monolayer of MoS2, one impact of a neutral 75 eV Ar atom, incident along the normal, aimed at a point 0.1 Å from the middle of the widest gap between the top atoms, on a line that passes 1.73 Å from S at the top and 1.87 Å from S at the top, slab at 0 K, at the moment of the greatest force on the projectile by r2SCAN+rVV10 on r2SCAN geometries (remark: not checked against measurements; one trajectory, not a mean) => potential energy with respect to the substrate at rest and the projectile at infinite separation 12.88 eV
InGaZnO<sub>4</sub> quenched into the amorphous state at 270 K ps⁻¹, O atom (bonded to 2 In, 1 Ga and 1 Zn; 3.55 Å from the defect) at interstitial H (charge +1; as a hydroxyl; nearest metals Zn at 2.5 Å, In at 2.8 Å, In at 2.8 Å, Ga at 3.0 Å and In at 3.1 Å) by DFT (r2SCAN) (remark: such values missed their lab check; a learned potential made the glass) => ¹⁷O C_Q 3.33 MHz, electric field gradient asymmetry parameter 0.39
gas-phase reaction WF5(OtBu) → WF5 + OtBu by PBE0-D3(BJ) => W-O bond distance to the departing ligand in the reactant complex 1.795 angstrom, sum of Wiberg-Mayer bond orders to the leaving ligand 1.18, k<sub>rel</sub> (relaxed force constant) of the bond undergoing dissociation 593 N/m, q<sub>Bader</sub>(leaving ligand) in the reactant -0.35 e, electronic bond dissociation energy without fragment relaxation 520 kJ mol⁻¹
gas-phase dissociative electron attachment e⁻ + SiH2(iBu) → SiH(iBu) + H⁻ by CCSD(T)//ωB97X-D3(BJ) (remark: not checked against measurements) => E<sub>th</sub> (thermochemical, 0 K) 2.13 eV
the reaction CH3C* → CH3* + C* on Al-terminated θ-CuAl2(001) by RPBE//rev-vdW-DF2 (remark: not checked against measurements) => reaction energy at infinite separation of the adsorbed species 0.55 eV
Ir (Fm-3m, cubic), N atoms randomly occupying interstitial sites, c = 5.8/100 per lattice site by DFT-PBEsol => rms displacement u<sub>rms</sub> of atoms from their lattice sites 0.13 angstrom, largest principal strain against the perfect crystal at equal volume (in any cell, uncertain by up to 2 points) 0.2 %, average number of Ir neighbors per interstitial atom 4
gaseous TaCl5(CO)⁻, doublet, anion of: carbonylpentachlorotantalum by ωB97X-D3(BJ) => net Hirshfeld charge on the Ta atom 0.38 e, algebraically smallest Hirshfeld charge of an individual chlorine atom -0.32 e, highest net charge on an individual chlorine atom from Hirshfeld population analysis -0.23 e, Hirshfeld charge on the CO ligand -0.01 e, Hirshfeld ρ<sub>s</sub>(Ta) 0.61, lowest Hirshfeld spin population on a single Cl atom 0.01
α-Ge, fluorine interstitial, at the experimental lattice parameters, charge state +1 by DFT (r2SCAN) (remark: such values missed their lab check; one k-point can split like atoms by about 0.3 eV) => initial-state Ge 2p core-level shift (CLS) in binding energy vs. pristine bulk, mean over 2 atoms 1.9 Å from the defect centre 0.85 eV, initial-state Ge 2p core-level shift (CLS) in binding energy vs. pristine bulk, mean over 2 atoms 3.1 Å from the defect centre 0.17 eV, initial-state chemical shift of the germanium 2p binding energy for one atom 3.2 Å from the centre of the defect, referenced to the perfect lattice 0.18 eV, initial-state chemical shift of the germanium 2p binding energy for one atom 3.3 Å from the centre of the defect, referenced to the perfect lattice 0.19 eV, initial-state Ge 2p core-level shift (CLS) in binding energy vs. pristine bulk, mean over 2 atoms 3.4 Å from the defect centre 0.22 eV, initial-state Ge 2p core-level shift (CLS) in binding energy vs. pristine bulk, mean over 2 atoms 3.9 Å from the defect centre 0.27 eV
isolated neutral Ni–Sr atom pair, lowest state found, classical two-body scattering using the repulsive portion of V(R), COM collision energy by scalar-relativistic PBE0 (remark: not checked against measurements) => cross section for momentum transfer at an energy of 100 eV 3.68 Å², cross section for momentum transfer at an energy of 300 eV 2.36 Å², cross section for momentum transfer at an energy of 1000 eV 1.35 Å², cross section for momentum transfer at an energy of 3000 eV 0.703 Å²
zero-bias junction of w-ZnO(0001) with Si-terminated CoSi<sub>2</sub>(111) on both sides, 8-cation-plane slab, CoSi<sub>2</sub> of the fluorite type strained in plane to fit the ferroelectric, abrupt interfaces, no domain walls by r2SCAN+rVV10 (remark: not checked against measurements; an electrode reconstructed; carriers spilled into the film in r2SCAN+rVV10, so barriers and fields reflect a pinned band edge, not the interface) => out-of-plane E-field in the film (negative if depolarizing) 5.0 MV/cm
stack of two oppositely oriented HfSe<sub>2</sub> monolayers in the AbC CbA arrangement, anion sites in capitals, lowest plane first, at a biaxial strain of -2% by r2SCAN+rVV10 (remark: not checked against measurements) => stacking energy with respect to AbC AcB 67.27 meV per unit cell, van der Waals gap (distance between facing atomic planes) 3.712 angstrom
Ga<sub>2</sub>O<sub>3</sub> (C2/m, monoclinic), monoclinic β-Ga₂O₃ type, a > c > b, β = 104°, strained along the (100) normal with no transverse strain by DFT (r2SCAN) (remark: past the first instability in r2SCAN) => true stress at 9% tensile strain 14.5 GPa, true stress at 9.8% tensile strain 14.5 GPa, true stress at 10.5% tensile strain 13.6 GPa, true stress at 12% tensile strain 10.8 GPa
a-SiO<sub>2</sub> (4.1 OH/nm²), etch step (*O)Si(OH)3 + H2O(g) → *OH + Si(OH)4(g) (H2O breaking the last Si-O back bond, with a neighbouring group of the surface as the proton's relay; once the site has reacted with 2 H2O), Si site with initial Si-O bond lengths of 1.62, 1.63, 1.63 and 1.63 Å, cleavage of the 1.63 Å bond, 1.45 nm² surface cell by r2SCAN+rVV10 (remark: one patch of a glass that a learned potential made; one site of one small amorphous model; the surface is metastable, as it has a lower form) => dipole moment change Δμ<sub>z</sub> per cell (z pointing out of the surface, after minus before the step, any volatile product removed) -0.08 e Å
(001)-(2×1) surface of Ge with a Si surface layer one atom thick, clean away from the reaction site, reaction Cl* + H* → HCl(g) (recombinative desorption) at neighbouring atoms of two dimers in one row (Si-Cl and Si-H), 2.56 nm² surface cell by r2SCAN+rVV10 (remark: this method missed its lab check on barriers; a state with two lone dangling bonds may have a lower, spin-polarized form; the saddle may be that of another motion) => activation energy 2.52 eV, reverse activation energy from the adsorbed products 0.04 eV, overall activation energy, largest rise from any state to a later one, with desorption included 2.83 eV
disordered RuO<sub>2</sub> adlayer on Ru(0001) with surface OH coverage of 3.8 per nm² (model of native RuOx on Ru), HfCl4 adsorbed on a full inhibitor layer of aniline (bound by aniline + OH* → C6H6N* + H2O; 3.8 per nm²), less one molecule per cell,, 1.57 nm² supercell by transition-state theory on optB88-vdW//r2SCAN+rVV10 (remark: not checked against measurements; its electronic state is in doubt; one patch of a glass that a learned potential made; with estimated vibrations) => activation energy for molecular desorption from the Arrhenius equation at 250 °C 1.45 eV, common logarithm of k<sub>des</sub> in s⁻¹ for the molecularly adsorbed species leaving intact at 150 °C 1.5, common logarithm of k<sub>des</sub> in s⁻¹ for the molecularly adsorbed species leaving intact at 250 °C 4.8, common logarithm of k<sub>des</sub> in s⁻¹ for the molecularly adsorbed species leaving intact at 350 °C 7.0
pseudomorphic Ru on the bare Ti-face of TiN(111) by rev-vdW-DF2 (remark: the same calculation in r2SCAN+rVV10 missed its lab check on wetting; the slab's magnetism may be an artefact) => energy change per atom on transferring metal from its unstrained bulk to monolayer 1 (negative when it wets) -0.16 eV, energy change per atom on transferring metal from its unstrained bulk to monolayer 2 0.81 eV, energy change per atom on transferring metal from its unstrained bulk to monolayer 3 0.37 eV, excess surface energy of the monolayer-covered substrate over the bare substrate, bulk-metal reference -0.32 J/m2, E<sub>b</sub> per atom at 1 ML vs. free atoms (positive = bound) 7.32 eV